First-principles data

AlBPSb in P3m1, trigonal, -1% biaxial strain in the (0001) plane
functional: HSE06
calculated direct gap Eg,dir: 1.996 eV

Ba2ScBiO6 in R-3, rhombohedral, -1% biaxial strain in the (0001) plane
functional: PBEsol
calculated direct gap Eg,dir: 2.038 eV